DFT results

* tetragonal Rb2NaZrOF5 (space group I4mm), neutral Na(Rb), relative to the pure elements, supercell of 30 atoms: LAK (remark: doubtful: it includes the strain energy of another functional's geometry) E_form 0.8 eV
* Sc2Co6B (space group Fm-3m), neutral Sc vacancy, 36-atom cell, from the pure elements: HSE06 (remark: doubtful: it includes the strain energy of another functional's geometry) E_form -7.6 eV
* trigonal TiTaNb (space group P3m1), neutral V(Ta), relative to the pure elements, supercell of 27 atoms: BEEF-vdW (remark: doubtful: it includes the strain energy of another functional's geometry) E_form 2.3 eV
* AgCuHgGeTe4 (space group I-4), neutral Ag vacancy, 32-atom cell, from the pure elements: r2SCAN E_form 0.5 eV